Calculated properties

crystal, symmetry, system, theory, remark, result, measured
MoTaSe2Te2, No. 156, -, rev-vdW-DF2, -, density of states within about 0.2 eV of the Fermi level 0.546 states/eV per atom, -
cubic SRO, -, at 5 GPa, DFT-r2SCAN, -, density of states within about 0.2 eV of the Fermi level 0.229 states/eV per atom; spin polarisation near the Fermi level -67.50 %; largest spin moment on one atom 1.129 μB, "SrRuO3 (perovskite, Pnma) at ambient pressure: ordered moment 1.4 μB (for Ru, neutron diffraction)"
TaMoSTe3, No. 156, -, DFT-PBE, -, density of states within about 0.2 eV of the Fermi level 0.610 states/eV per atom, -
La2NP, No. 166, -4.5% biaxial strain in the (0001) plane, DFT-PBEsol, -, density of states within about 0.2 eV of the Fermi level 0.250 states/eV per atom; mean Fermi velocity 3.485 10⁵ m/s, -
PbSnBi2, No. 156, "+1.5% biaxial strain in the (0001) plane, other dimensions held", DFT-PBE, -, "density of states within about 0.2 eV of the Fermi level 0.286 states/eV per atom; energy relative to the unstrained cell 2.078 meV/atom; mean in-plane stress, positive in tension 0.565 GPa", -
Ru3CN2, No. 38, -, DFT-r2SCAN, -, density of states within about 0.2 eV of the Fermi level 0.597 states/eV per atom, -
CuPdNiGa, No. 216, -, DFT-PBEsol, -, density of states within about 0.2 eV of the Fermi level 0.549 states/eV per atom; mean Fermi velocity 5.472 10⁵ m/s, -
TiNbRu2, P4/mmm, +1% biaxial strain in the (001) plane, revTPSS, -, density of states within about 0.2 eV of the Fermi level 0.843 states/eV per atom; mean Fermi velocity 3.579 10⁵ m/s, -
FeCo2Te4, No. 12, at 10 GPa, r²SCAN+rVV10, -, density of states within about 0.2 eV of the Fermi level 0.424 states/eV per atom; spin polarisation near the Fermi level -9.48 %; largest spin moment on one atom 1.194 μB, -
Nd2NiSi3, No. 187, -, DFT-r2SCAN, -, density of states within about 0.2 eV of the Fermi level 0.735 states/eV per atom; spin polarisation near the Fermi level 1.62 %; largest spin moment on one atom 2.790 μB, -
Ru5Pt3, No. 187, "+2% biaxial strain in the (0001) plane, other dimensions held", DFT-r2SCAN, -, "density of states within about 0.2 eV of the Fermi level 1.147 states/eV per atom; energy relative to the unstrained cell 23.83 meV/atom; mean in-plane stress, positive in tension 12.76 GPa", -
EuFe2PAs, I4mm, -2.4% uniaxial strain along [100], r²SCAN+rVV10, doubtful, density of states within about 0.2 eV of the Fermi level 0.853 states/eV per atom; spin polarisation near the Fermi level 21.19 %, -
Li2NbOsO6, No. 146, -, PW91, -, density of states within about 0.2 eV of the Fermi level 0.388 states/eV per atom; spin polarisation near the Fermi level 43.95 %; largest spin moment on one atom 1.423 μB, -
HfZrWMo3, No. 160, "+3% biaxial strain in the (0001) plane, other dimensions held", DFT-PBE, -, density of states within about 0.2 eV of the Fermi level 0.526 states/eV per atom, -
MnTiPSb, No. 156, at 2 GPa, DFT-PBEsol, -, density of states within about 0.2 eV of the Fermi level 0.659 states/eV per atom; mean Fermi velocity 2.568 10⁵ m/s; spin polarisation near the Fermi level -36.04 %; largest spin moment on one atom 2.425 μB, -
Co2PdPtNi2, No. 156, +1.6% uniaxial strain along [0001], PBE+rVV10L, -, density of states within about 0.2 eV of the Fermi level 1.184 states/eV per atom; spin polarisation near the Fermi level -71.21 %; largest spin moment on one atom 1.835 μB, -